First-principles data

## Ca2Au3Si (R-3m, No. 166)
r2SCAN results
average volume per atom: 20.0 Å3/atom

## HfTi2CN (Imm2, No. 44)
r2SCAN+SOC results
average volume per atom: 12.7 Å3/atom

## Ga3P2As (P3m1, No. 156)
MS2 results
average volume per atom: 21.4 Å3/atom

## K4SeSO6 (P3m1, No. 156)
LDA results
average volume per atom: 17.0 Å3/atom

## zinc-blende MgSe (F-43m)
PET-OMAD-S (machine-learned potential) results
average volume per atom: 26.2 Å3/atom

## SnSi2 (I-4m2, No. 119)
r2SCAN results
average volume per atom: 24.6 Å3/atom

## TiV2Ir (P42/mmc)
LDA results
average volume per atom: 13.5 Å3/atom

## TaPt8 (I4/mmm)
r2SCAN results
average volume per atom: 15.4 Å3/atom

## Cu2HgSiSeTe3 (Cm, No. 8)
PBEsol results
average volume per atom: 25.9 Å3/atom

## Sr2AuSb (Fm-3m)
PBEsol results
average volume per atom: 29.2 Å3/atom

## GaAl2In2BAs6 (Cm, No. 8)
HSE06 results
average volume per atom: 22.8 Å3/atom

## Mg3BAsO3 (P63/mmc, No. 194)
PBEsol results
average volume per atom: 13.5 Å3/atom